DFT results

Formula	Space group	Case	Method	Remark	In displacement from the ideal lattice site [angstrom]
beta-SiC	-	In on the Si site, charge -1	DFT (r2SCAN)	-	0.00
Ge	-	substitutional In impurity, charge -1	DFT (r2SCAN)	-	0.00
diamond (C)	-	substitutional In impurity, charge +1, 2 unpaired electrons	DFT (r2SCAN)	rough, as its spin state depends on the k-points	0.03
monoclinic HfO2	P21/c	In on the Hf site, charge -1	DFT (r2SCAN)	-	0.05